First-principles data

1. LaBiNb<sub>2</sub>O<sub>8</sub> (No. 5): DFT-r2SCAN slope of wavenumber versus pressure for the highest mode at the Brillouin zone centre 1.17 cm⁻¹ per GPa, mode Grüneisen parameter γ<sub>i</sub> for the highest zone-centre optical mode 0.19, pressure slope dν/dP of the highest-wavenumber Raman band 1.17 cm⁻¹ per GPa, γ<sub>min</sub> for Γ-point modes with ω > 50 cm⁻¹ -0.13, B (hydrostatic compression) 126 GPa, maximum phonon frequency ω<sub>max</sub> at the Gamma point (no NAC) 776 cm-1
2. AuSbO4 (Cmmm): r²SCAN+rVV10 with independent particles and HSE06's gap IPA optical dielectric constant 4.52, difference in optical absorption threshold between polarizations 0.48 eV, photovoltaic efficiency limit for an absorber thickness of 500 nm 4.1 %, abs. coeff. (589 nm) 0.00 per μm
3. SrCuGa (No. 194): DFT-r2SCAN ρ<sub>calc</sub> 5.11 g/cm^3, energy relative to competing phases 78 meV/atom, cohesive energy E<sub>c</sub> 3.12 eV/atom, density of states at the Fermi energy 0.86 per eV per atom
4. CuC<sub>4</sub>N<sub>3</sub> (No. 1): DFT-HSE06 calculated E<sub>gap</sub> 3.66 eV
5. thortveitite-type Lu<sub>2</sub>Si<sub>2</sub>O<sub>7</sub>: DFT-PBEsol slope of wavenumber versus pressure for the highest mode at the Brillouin zone centre 5.03 cm⁻¹ per GPa, mode Grüneisen parameter γ<sub>i</sub> for the highest zone-centre optical mode 0.70, pressure slope dν/dP of the highest-wavenumber Raman band 7.08 cm⁻¹ per GPa, γ<sub>min</sub> for Γ-point modes with ω > 50 cm⁻¹ -2.39, B (hydrostatic compression) 151 GPa, maximum phonon frequency ω<sub>max</sub> at the Gamma point (no NAC) 1079 cm-1
6. MgIr2Al (Fm-3m): DFT-PBEsol electron-phonon resistivity ρ<sub>e</sub>-ph at 300 K in the lowest-resistivity direction (SOC included) 3.92 μΩ cm, resistivity anisotropy ρ<sub>max</sub>/ρ<sub>min</sub> with SOC 1, Ziman resistivity ρ<sub>e</sub>-ph at T = 77 K with spin-orbit coupling (SOC) 0.64 μΩ cm, temperature coefficient of the phonon-limited resistivity at 300 K with spin-orbit coupling 0.367 % per K, τ<sub>Drude</sub> (300 K, SOC) 29.6 fs, PBEsol plasma energy including spin-orbit coupling 6.49 eV
7. KTaMo<sub>2</sub>O<sub>9</sub> (No. 8): DFT-r2SCAN ε(0) 28.8
8. LiPdH (No. 131): DFT-PBEsol ρ<sub>calc</sub> 6.05 g/cm^3, density of states at the Fermi energy 0.14 per eV per atom